1. As vacancy near the Al2O3/In-terminated InAs(001) interface, 8.2 Å into the InAs from interface 2, the lower cation-terminated (001) face of InAs against Al2O3, at a site bonded to 4 In: TASK (remark: one site in one model; shallow levels aren't counted) stable charge with the Fermi level at the VBM of InAs 1 e, stable charge with the Fermi level at the CBM of InAs -1 e
2. wurtzite ZnO doped with Zr (4.17% of cation sites), charge-compensated by cation vacancies (4.17% of cation sites), unstressed single-domain crystal, disorder represented by a single Zn44Zr2O48 quasirandom cell: r2SCAN+rVV10 clamped-ion piezoelectric constant e33 -0.60 C/m², internal-strain part of the piezoelectric constant e33 1.87 C/m², clamped-ion elastic constant C33 305 GPa
3. the aqueous cleavage of the Si-N bond of SiF3-N(SiH3)2 (a cluster model of silicon nitride) by HF, 4 further explicit waters, etchant at 1 mol/L, associative path: ωB97M-V/SMD//B3LYP-D4 (remark: this method missed its lab check) electronic energy of the reactant complex relative to the separated reactants -25.4 kJ/mol, electronic energy of the first transition state relative to the separated reactants (Si-F forms and H transfer) -31.7 kJ/mol, electronic energy of the first intermediate relative to the separated reactants (adduct) -78.2 kJ/mol, electronic energy of the second transition state relative to the separated reactants (H transfer) -40.7 kJ/mol, electronic energy of the second intermediate relative to the separated reactants (adduct) -64.1 kJ/mol, electronic energy of the third transition state relative to the separated reactants (Si-O forms) -55.8 kJ/mol
4. gaseous SnCl2(OH)2, name: dichlorodihydroxotin: G0W0@ωB97X-D3(BJ)//ωB97X-D3(BJ) (remark: not checked against measurements) binding energy of occupied level 2 (counted from the highest, with levels of like energy grouped) 12.4 eV, binding energy of occupied level 3 (counted from the highest, with levels of like energy grouped) 12.7 eV, binding energy of occupied level 4 (counted from the highest, with levels of like energy grouped) 13.4 eV, binding energy of occupied level 5 (counted from the highest, with levels of like energy grouped) 13.7 eV, binding energy of occupied level 6 (counted from the highest, with levels of like energy grouped) 14.3 eV, binding energy of occupied level 7 (counted from the highest, with levels of like energy grouped) 16.0 eV
5. rutile tin dioxide (P42/mnm, no. 136), Sn-site Pt, charge +1, spin 1/2, about D2h symmetry, nucleus: O with 1 Pt at 2.00 Å and 2 Sn at 2.08 to 2.11 Å, 2.0 Å from the atom with the most spin, mean of 4 alike: DD-PBE0 on HSE06 geometries isotropic ¹⁷O hyperfine coupling a -2.75 MHz, axial ¹⁷O hyperfine coupling b (A∥ = a + 2b) -5.63 MHz, quadrupole coupling eQVzz/h of ¹⁷O 8.36 MHz, net spin on the atom (in its Voronoi cell) 0.028 electrons
6. α-Al2O3 (R-3c), Ca on Al's site next to Hf on Al's site, charge +2, spin 1, about C1 symmetry, nucleus: Hf with 6 O at 2.00 to 2.08 Å, part of the defect, 5.36 Å from the atom with the most spin: HSE06 (remark: the isotropic part lacks core polarization) isotropic ¹⁷⁷Hf hyperfine coupling a -0.18 MHz, axial ¹⁷⁷Hf hyperfine coupling b (A∥ = a + 2b) 0.02 MHz
7. α-gallium oxide, Au in an interstitial position: G0W0 from r2SCAN + r2SCAN relaxation energies (remark: a lower state may be missing; spin-orbit coupling matters here, and is left out; less sure for a partly filled d or f shell; a charge may not be stable; the host's gap may be too narrow; the guest may have taken a host atom's site; not converged with the cell's size; not checked against measurements) transition level above valence band (+2/+1) 2.40 eV
8. near-interface O vacancy complexed with 2 F atoms at o-Hf0.5Zr0.5O2(100)/a-Al2O3, distance from interface 1 into the amorphous Al2O3: 0.7 Å: HISS (remark: one site in one model; a lower structure may be missing; not checked against measurements) binding energy (positive if bound) relative to 2 free F atoms (charge +2 before and after) 6.05 eV, binding energy (positive if bound) relative to 2 free F atoms (Fermi level at the VBM of orthorhombic Hf0.5Zr0.5O2) 6.05 eV, binding energy (positive if bound) relative to 2 free F atoms (Fermi level at mid-gap of orthorhombic Hf0.5Zr0.5O2) 8.50 eV
9. SiH2I adsorbed on Si-terminated tetragonal MoSi2(112) precovered with 9.7 CO per nm², 1.24 nm² cell: rev-vdW-DF2 (remark: the surface itself rearranges; an adsorbed state may be short-lived; the layer has a lower arrangement that the search missed; may include a further rebuilding of the surface) shortest bond from adsorbate Si to surface Si 2.39 Å, longest Si-H bond length within the adsorbate 1.49 Å, Si-I bond length within the adsorbate 2.46 Å
10. gaseous trisilane (Si3H8), Si atom (bonded to 3 H and Si; one of 2 alike), one molecule in free space: all-electron r2SCAN ΔSCF on r2SCAN+rVV10 geometries core-level Si 2p3/2 binding-energy shift (relative to Si bonded to 4 H in gaseous SiH4) -0.65 eV
11. Hf(NMe2)4 adsorbed on GaN(0001), with three F for every four top Ga atoms, coverage 0.95 per nm², intact: ωB97M-V//r2SCAN+rVV10 (remark: not checked against measurements; partly dissociated, with a bond stretched by over 18%; the slab has an unscreened polarization field; a bond of the surface opens) adsorption energy (negative if bound) -5.36 eV
12. bixbyite indium oxide, defect pair of In-site Ga and the In vacancy, at In sites with 6 O neighbors (average 2.18 Å) and 6 O neighbors (average 2.19 Å), spin moment 1 μB in the -2 charge state and 0 μB in the -3 charge state, with the -2 charge state in a metastable structure: r2SCAN (remark: one charge is never the lowest (negative U); such energies were too low in their lab check) vertical photoionization energy (electron release from charge -3) 0.92 eV